formula, case, theory, remark, result
amorphous In-Zn oxide (In:Zn = 1:5), "O atom (bonded to 4 Zn; 3.48 Å from the defect) at an O vacancy holding one H (charge +1; as H on metal; the missing O was bonded to 4 Zn; nearest metals Zn at 1.9 Å, Zn at 2.0 Å, Zn at 2.0 Å, Zn at 2.8 Å and Zn at 3.1 Å)", LAK on r2SCAN geometries, such values missed their lab check; a learned potential made the glass, quadrupole coupling C_Q of ¹⁷O 1.26 MHz
a-In–Ga–Zn–O with cation ratio In:Ga:Zn = 5:1:3, "O atom (bonded to 1 In and 3 Zn; 3.77 Å from the defect) at an O vacancy holding one H (charge -1; as H on metal; the missing O was bonded to 2 In, 1 Ga and 1 Zn; nearest metals Ga at 2.0 Å, In at 2.2 Å, In at 2.2 Å, Zn at 2.3 Å and In at 3.4 Å)", r2SCAN, "such values missed their lab check; a learned potential made the glass; it may ionize in a larger cell; metals trap two of the electrons, and in HSE06 such forms are almost never as stable as charge +1", quadrupole coupling C_Q of ¹⁷O 2.95 MHz; field-gradient asymmetry η 0.88